ZrRh2Zn (P4/mmm); r2SCAN; intraband plasma frequency 3.18 eV; square root of the mean-square Fermi velocity 6.32 ×10⁵ m/s; product of resistivity and mean free path 32.1 ×10⁻¹⁶ Ω m²; lowest Drude plasma frequency 3.11 eV; maximum plasma frequency 3.33 eV; ρ0λ along the best axis 27.7 ×10⁻¹⁶ Ω m²
L12 Pd3Y (Pm-3m, no. 221); r2SCAN; intraband plasma frequency 4.70 eV; square root of the mean-square Fermi velocity 7.14 ×10⁵ m/s; product of resistivity and mean free path 16.6 ×10⁻¹⁶ Ω m²